compound; space group; case; functional; remark; result
amorphous InZnO_x (In/Zn = 1/1); -; "O atom (bonded to 2 In and 2 Zn; 3.34 Å from the defect) at an O vacancy holding one H (charge +1; as H on metal; the missing O was bonded to 1 In and 2 Zn; nearest metals Zn at 1.8 Å, In at 2.1 Å, Zn at 2.4 Å, Zn at 3.4 Å and Zn at 3.5 Å)"; LAK on r2SCAN geometries; "such values missed their lab check; a learned potential made the glass; the structure isn't a minimum in HSE06"; quadrupole coupling C_Q of ¹⁷O 2.61 MHz
Si(CH3)3 + CH3Cl abstraction channel of the gas-phase SiCl(CH3)3 + CH3 reaction; -; -; ωB97X-D3(BJ); -; "reaction entropy at 298 K and 1 bar 13.6 J/(mol K); zero-point contribution to the reaction enthalpy 14.4 kJ/mol"
RuTi; Pm-3m; Ge on Ti's site; RPBE on r2SCAN geometries; not checked against measurements; solution energy (against bulk Ge and bulk Ti) 0.47 eV
cluster of 2 ruthenium atoms on the (0001) face of α-Al2O3 fluorinated with 15.3 bridging fluorine atoms per square nanometer; -; lowest form found, unreacted with the surface; PBEsol; the same calculation in r2SCAN+rVV10 missed its lab check; "binding energy per atom against isolated adatoms (positive if bound) 2.24 eV; energy to detach one atom as an isolated adatom 4.48 eV; energy per atom relative to the bulk metal 5.51 eV; binding energy per atom against free atoms (positive if bound) 2.26 eV"
β-phase Si3N4(0001) at coverages of 6.0 NH2 nm⁻² and 6.0 NH nm⁻²; -; reaction N-H* + Si(NCO)4 → N-Si(NCO)3* + HNCO (first ligand exchange), 1.50 nm² cell; RPBE//r2SCAN+rVV10; r2SCAN+rVV10 missed its lab check on barriers; "activation barrier (largest rise from a minimum to a saddle) 0.97 eV; transition-state energy (relative to the separated reactants) 1.41 eV; reverse barrier (from the adsorbed products) 0.90 eV; overall barrier (largest rise from any state to a later one, desorption included) 1.41 eV"
amorphous In-Ga-Zn oxide (In:Ga:Zn = 3:1:1); -; "Ga atom (bonded to 5 O; to 4 O without the defect; 3.76 Å from the defect) at interstitial H (charge -1; as a hydroxyl; nearest metals In at 2.3 Å, Zn at 2.3 Å, Zn at 2.6 Å, In at 2.7 Å and In at 2.8 Å)"; r2SCAN; "such values missed their lab check; a learned potential made the glass; it may ionize in a larger cell; metals trap two of the electrons, and in HSE06 such forms are almost never as stable as charge +1"; "quadrupole coupling C_Q of ⁷¹Ga -22.9 MHz; field-gradient asymmetry η 0.13"
CrF3(01-12) surface at its five-coordinated site; -; reaction Cr* + 3 F* + 3 Hhfac(g) → Cr vacancy + Cr(hfac)3(g) + 3 HF(g) at a top Cr atom (originally bonded to 5 F), 1.27 nm² cell; HSE06-D3(BJ)//r2SCAN+rVV10; "r2SCAN+rVV10 missed its lab check on which materials etch; includes a rearrangement of the surface"; overall reaction energy per atom removed 3.34 eV
monoclinic HfO2; -; Lu-on-Hf substitution next to Cu at an interstitial site (Lu_Hf–Cu_i), charge 0, atom: Lu with 7 O at 2.20 to 2.30 Å and 1 Cu at 2.70 Å, part of the defect; r2SCAN ΔSCF; such values missed their lab check, which had only other elements; "core-level Lu 4d binding-energy shift (relative to Lu on Hf's site at charge -1) 0.30 eV; initial-state part of the Lu 4d shift (relative to Lu on Hf's site at charge -1) 0.40 eV; final-state (screening) part of the Lu 4d shift (relative to Lu on Hf's site at charge -1) -0.10 eV"
(111) face of silicon capped with hydrogen atoms; -; "reaction SiH3CH3(g) + H* → SiH2CH3* + H2(g) (exchange with a surface group; the two bonds swap partners) at a surface Si atom, 1.15 nm² cell"; r2SCAN+rVV10; not checked against measurements; "adsorption energy before reaction (negative if bound) -0.15 eV; reaction energy (from the separated reactants to the separated products) -0.20 eV; reaction energy (from the separated reactants to the adsorbed products, before desorption) -0.22 eV; desorption energy of the gaseous product 0.02 eV"
H-occupied O vacancy in amorphous In-Al oxide with In:Al = 2:1; -; Fermi level at the conduction band minimum, against ½O2 and ½H2; DD-PBE0; "a learned potential made the glass; not checked against measurements; some of its traps are shallow in r2SCAN, and may ionise in a larger cell; at some sites another trap is over 1 eV lower"; standard deviation over sites of the formation energy (charge -1) 0.78 eV
Zn(C2H5)Cl* dissociation into ZnCl* and C2H5* on Ir(111); -; -; rev-vdW-DF2; "this method missed its lab check; a bond is so stretched that an adsorbate may be little more than its pieces"; activation barrier from the adsorbed reactant 0.33 eV
encounter complex for gas-phase conversion of WH2Br3 and BH3 into WH3Br2 and BH2Br by ligand exchange; -; doublet; ωB97X-D3(BJ); -; "H-B Mayer bond order (additional bond between the two reactants) 0.61; total Hirshfeld charge on the first reactant's atoms -0.06 e; net spin population on the first reactant's atoms 0.98"